Computed values

At the WC level, LiSrZnF6 (P312) (+1.5% biaxial strain in the (0001) plane, other dimensions held) shows a minimum optical phonon frequency ω_min at the Γ point (imaginary modes negative) of 74.09 cm⁻¹.
At the GGA-PBEsol level, Mg2EuAs2 (P-3m1) (-1.5% biaxial strain in the (0001) plane) shows a minimum optical phonon frequency ω_min at the Γ point (imaginary modes negative) of 106.5 cm⁻¹.
According to PET-OMat-S (machine-learned potential), Hf2RhCu3 (P4mm) has a minimum optical phonon frequency ω_min at the Γ point (imaginary modes negative) of 72.96 cm⁻¹.
At the PET-MAD-S 1.6 (machine-learned potential) level, Ti3WZn2 (P4/mmm) shows a minimum optical phonon frequency ω_min at the Γ point (imaginary modes negative) of 105.0 cm⁻¹.
At the GGA-PBEsol level, wurtzite MgTe (P63mc) shows a minimum optical phonon frequency ω_min at the Γ point (imaginary modes negative) of 36.35 cm⁻¹, a mean phonon thermal conductivity κph at a temperature of 300 K of 8.642 W/(m K), a κL perpendicular to c at 300 K of 8.250 W/(m K), a lattice thermal conductivity κL along c at 300 K of 9.427 W/(m K) and an isotopically pure lattice thermal conductivity κ_pure at 300 K, averaged over x, y and z of 8.889 W/(m K).
According to AM05, NbPt3 (Pm-3m) has a minimum optical phonon frequency ω_min at the Γ point (imaginary modes negative) of 109.8 cm⁻¹.
At the GGA-PBEsol level, Cd2HgS3 (Imm2) shows a minimum optical phonon frequency ω_min at the Γ point (imaginary modes negative) of 32.35 cm⁻¹, a mean phonon thermal conductivity κph at a temperature of 300 K of 2.359 W/(m K) and an isotopically pure lattice thermal conductivity κ_pure at 300 K, averaged over x, y and z of 2.390 W/(m K).
At the MACE-MPA-0 (machine-learned potential) level, Cd4SnSiO8 (I-4) shows a minimum optical phonon frequency ω_min at the Γ point (imaginary modes negative) of 47.30 cm⁻¹.